First-principles data

r²SCAN+rVV10 with HSE06 band edges predicts that interstitial Te in Te$_{2}$O$_{3}$F$_{2}$ (P$\bar{1}$, no. 2) (remark: further charges may be stable) has a no. of unpaired e⁻ (charge -4) of 0.00.